First-principles data

compound	system	functional	remark	result
bulk BP (F-43m) in which Be substitutes for 6.25% of the B (N_Be = 2.7×10²¹ cm⁻³)	periodic dopants in charge state q = 0, undoped lattice parameters from r2SCAN, w/o SOC	LAK on r²SCAN geometries	not checked against measurements	root-mean-square matrix element for hole scattering by dopants, multiplied by the cell volume, at wavevector transfer 0.98 Å⁻¹ and 0.48 eV from the band edge 84 eV Å³
AlP (F-43m) with C on 6.25% of the P sites (1.5×10²¹ cm⁻³)	periodic array of neutral dopants, at the undoped r2SCAN lattice, no spin-orbit coupling	HSE06 on r²SCAN geometries	not checked against measurements	root-mean-square matrix element for hole scattering by dopants, multiplied by the cell volume, at wavevector transfer 0.81 Å⁻¹ and 0.16 eV from the band edge 30 eV Å³
Be-substituted InAlP2 (P-4m2, 3.12% of Al atoms replaced, dopant density 3.4×10²⁰ cm⁻³)	neutral dopants arranged periodically in an ordered alloy, fixed undoped r2SCAN cell, without spin-orbit interaction	DFT-r2SCAN	not checked against measurements	root-mean-square matrix element for hole scattering by dopants, multiplied by the cell volume, at wavevector transfer 0.48 Å⁻¹ and 0.17 eV from the band edge 99 eV Å³